[r2SCAN+rVV10] trigonal Pb2Bi2Te5 in P-3m1: elongation of the equilibrium morphology = 1, flatness of the equilibrium crystal habit = 2.59, Wulff area fraction of the main facet family = 56 %, mean surface energy of the equilibrium morphology = 0.28 J m-2, formation energy of a 5 nm nanoparticle = -0.272 eV/atom, Wulff crystal sphericity = 0.78
[r2SCAN+rVV10] G-phase Mg6Ni16Si7: elongation of the equilibrium morphology = 1, flatness of the equilibrium crystal habit = 1, mean surface energy of the equilibrium morphology = 2.19 J m-2, formation energy of a 5 nm nanoparticle = -0.330 eV/atom, Wulff crystal sphericity = 0.97
[r2SCAN] tetragonal RuRh2 in I4/mmm: elongation of the equilibrium morphology = 1, flatness of the equilibrium crystal habit = 1.1, mean surface energy of the equilibrium morphology = 2.60 J m-2, formation energy of a 5 nm nanoparticle = 0.285 eV/atom, Wulff crystal sphericity = 0.94
[r2SCAN] BiAlO4 in Cmmm (remark: with most of the surface rearranged): elongation of the equilibrium morphology = 1, flatness of the equilibrium crystal habit = 1, Wulff area fraction of the main facet family = 27 %, mean surface energy of the equilibrium morphology = 0.908 J m-2, formation energy of a 5 nm nanoparticle = -1.758 eV/atom, Wulff crystal sphericity = 0.94
[r2SCAN+rVV10] monoclinic Cu2HgSnSe2S2 in C2: elongation of the equilibrium morphology = 1, flatness of the equilibrium crystal habit = 1.178, Wulff area fraction of the main facet family = 21 %, mean surface energy of the equilibrium morphology = 0.53 J m-2, formation energy of a 5 nm nanoparticle = -0.258 eV/atom, Wulff crystal sphericity = 0.95
[r2SCAN] hexagonal Sc2InC in P63/mmc: elongation of the equilibrium morphology = 1.2, flatness of the equilibrium crystal habit = 1, Wulff area fraction of the main facet family = 40 %, mean surface energy of the equilibrium morphology = 1.30 J m-2, formation energy of a 5 nm nanoparticle = -0.483 eV/atom, Wulff crystal sphericity = 0.92
[r2SCAN+rVV10] cubic Pb7SnTe8 in Fm-3m: elongation of the equilibrium morphology = 1, flatness of the equilibrium crystal habit = 1, Wulff area fraction of the main facet family = 49 %, mean surface energy of the equilibrium morphology = 0.384 J m-2, formation energy of a 5 nm nanoparticle = -0.356 eV/atom, Wulff crystal sphericity = 0.93
[r2SCAN] Rb4CuSi2O7 in P-1: elongation of the equilibrium morphology = 2.26, flatness of the equilibrium crystal habit = 1.29, Wulff area fraction of the main facet family = 36 %, mean surface energy of the equilibrium morphology = 0.42 J m-2, formation energy of a 5 nm nanoparticle = -2.177 eV/atom, Wulff crystal sphericity = 0.80
[r2SCAN+rVV10] tetragonal Hg4Te2SeS in I-42m: elongation of the equilibrium morphology = 1, flatness of the equilibrium crystal habit = 1.19, Wulff area fraction of the main facet family = 56 %, mean surface energy of the equilibrium morphology = 0.26 J m-2, formation energy of a 5 nm nanoparticle = -0.101 eV/atom, Wulff crystal sphericity = 0.92
[r2SCAN] δ-tungsten monocarbide: elongation of the equilibrium morphology = 1.2, flatness of the equilibrium crystal habit = 1, Wulff area fraction of the main facet family = 32 %, mean surface energy of the equilibrium morphology = 4.027 J m-2, formation energy of a 5 nm nanoparticle = 0.151 eV/atom, Wulff crystal sphericity = 0.96 [measured: mean surface energy = 2.8 J/m²]
[r2SCAN+rVV10] rhombohedral In7Te10 in R32 (remark: with most of the surface rearranged): elongation of the equilibrium morphology = 1.65, flatness of the equilibrium crystal habit = 1, mean surface energy of the equilibrium morphology = 0.37 J m-2, formation energy of a 5 nm nanoparticle = -0.314 eV/atom
[r2SCAN+rVV10] monoclinic Bi5S7 in C2/m: elongation of the equilibrium morphology = 1.22, flatness of the equilibrium crystal habit = 1.018, Wulff area fraction of the main facet family = 18 %, mean surface energy of the equilibrium morphology = 0.37 J m-2, formation energy of a 5 nm nanoparticle = -0.295 eV/atom, Wulff crystal sphericity = 0.94